| compound | space group | system | functional | remark | result |
|---|---|---|---|---|---|
| θ-TaN | - | (112̄0) face, 7.3-Å-thick slab | DFT-r2SCAN | - | average nearest-neighbor distance 2.144 Å; slab thickness between the outermost nuclei 5.703 Å; shortest interatomic contact 2.055 Å |
| Al₆FeSi₂ | P6̄2m, #189 | (101̄0) face, 17.3-Å-thick slab | DFT-PBEsol | - | surface energy σ 1.02 J/m^2 |
| In₄ZnCa | Cmcm, #63 | (110) face, 13.0-Å-thick slab | HISS | - | theoretical energy band gap 0.00 eV |
| Sc2ZnAl2 | P4/mbm | - | DFT-r2SCAN | doubtful | density of electronic states g(E) within roughly 0.2 eV on either side of the Fermi level 0.361 states/eV per atom |
| AlAg₃La | I4mm, #107 | substitutional Sn impurity at the Al site, substitution level 1/5 | DFT-HSE06 | - | density of electronic states g(E) within roughly 0.4 eV on either side of the Fermi level 0.487 states/eV per atom |
| Cd3Hg2ZnS6 | P3m1 | neutral Cd vacancy (site 2 of 3), 48-atom cell, from the pure elements | r2SCAN+D3(BJ) | doubtful | defect formation energy 4.06 eV |
| RhCu2Al3 | P-3m1 | neutral Al-on-Rh antisite, 36-atom cell | DFT-r2SCAN | - | density of electronic states g(E) within roughly 0.4 eV on either side of the Fermi level 0.241 states/eV per atom |
| In₃Rh₂Ti₃ | P6̄2m, #189 | neutral In-site vacancy, 24-site supercell, all Δμ = 0 relative to the elemental phases | DFT-HSE06 | doubtful: it includes the strain energy of another functional's geometry | defect formation energy 2.29 eV |
| GeSb₂Te₄ | - | neutral Ge-site vacancy in a sheet, 28-atom host supercell | DFT-HSE06 | - | theoretical largest gap near E_F 0.254 eV; theoretical highest occupied to lowest unoccupied eigenvalue gap 0.000 eV |
| FePd7 | Fm-3m | - | DFT-PBEsol | - | density of electronic states g(E) within roughly 0.4 eV on either side of the Fermi level 1.243 states/eV per atom; spin polarization near the Fermi level -32.12 %; largest atomic spin magnetic moment 3.311 Bohr magnetons |
| Al₂GdSi₂ | P3̄m1, #164 | (112̄0) face, 4.2-Å-thick slab | DFT-PBEsol | - | surface energy σ 1.19 J/m^2 |
| CoCaF₅ | C2/c, #15 | neutral native Co interstitial, 28-site supercell, all Δμ = 0 relative to the elemental phases | DFT-PBEsol | not the ground state | defect formation energy -0.49 eV |
| ZnAuLaAs₂ | P3m1, #156 | (112̄0) face, 6.5-Å-thick slab | r2SCAN+SOC | - | conduction band minimum below the vacuum level 3.48 eV |
| Ni₄PdMn | F4̄3m, #216 | - | optB88-vdW | - | density of electronic states g(E) within roughly 0.4 eV on either side of the Fermi level 1.464 states/eV per atom; spin polarization near the Fermi level -17.64 %; largest atomic spin magnetic moment 3.607 Bohr magnetons |
| Zn₂HgMgTe₄ | P3m1, #156 | (112̄0) face, 4.4-Å-thick slab | DFT-HSE06 | - | IP 6.09 eV |
| Bi₃Ca₅O₁₂ | P6̄2m, #189 | neutral Bi-site vacancy, 40-site supercell, all Δμ = 0 relative to the elemental phases | DFT-r2SCAN | doubtful: the cell, or its vacuum, may be too small for this result | defect formation energy 6.90 eV |
| PbCs₂BrI₃ | Immm, #71 | (010) face, 9.3-Å-thick slab | MACE-MPA-0 (machine-learned potential) | - | surface energy σ 0.10 J/m^2 |
| ScTi2Ru3 | P4/mmm | Ni substituting for Ru (next to 6 Ru and 8 Ti), 1 in 12 | DFT-PBEsol | - | density of electronic states g(E) within roughly 0.4 eV on either side of the Fermi level 0.382 states/eV per atom |
| LaPd4Ge2 | P42/mnm | (001) surface, 9.8 Å film | DFT-PBEsol | - | surface energy σ 1.58 J/m^2 |
| Mg3Cd2ZnSe6 | P3m1 | neutral Cd vacancy (site 2 of 2), 48-atom cell | DFT-r2SCAN | doubtful: the moment doesn't fit the electron count, so bands are partly filled on this k-mesh | theoretical largest gap near E_F 1.728 eV; theoretical highest occupied to lowest unoccupied eigenvalue gap 0.000 eV |
| Sn₂ZnMgAs₄ | I4̄, #82 | - | DFT-r2SCAN | - | unit cell dimension a 5.971 Å; c 11.87 Å |
| In₅Ti₄Sc | P4/mmm, #123 | - | MACE-MPA-0 (machine-learned potential) | without LO-TO splitting | highest-frequency Γ mode without LO–TO splitting 213 1/cm |
| NiPd₄Co₅ | P3m1, #156 | - | LDA (VWN) | - | density of electronic states g(E) within roughly 0.4 eV on either side of the Fermi level 1.130 states/eV per atom; spin polarization near the Fermi level -63.95 %; largest atomic spin magnetic moment 1.962 Bohr magnetons |
| In2Al3P4Sb | Cm | (010) surface, 8.2 Å film | HISS | - | theoretical energy band gap 2.14 eV |